orthorhombic GaInAg2O4 in Pmma | PET-OMat-S (machine-learned potential) | shear modulus (Hill average) 35.21 GPa | Young's modulus (Hill average) 95.91 GPa | Poisson's ratio (Hill average) 0.362 | longitudinal speed of sound in a polycrystal 4.849 km/s | transverse speed of sound in a polycrystal 2.256 km/s | elastic Debye temperature 314.4 K
rhombohedral SnCu2Br6 in R-3 | PET-MAD-S 1.6+D3(BJ) (machine-learned potential) | shear modulus (Hill average) 9.24 GPa | Young's modulus (Hill average) 23.42 GPa | elastic constant C11 45.57 GPa | elastic constant C12 18.85 GPa | elastic constant C13 3.88 GPa | elastic constant C33 22.28 GPa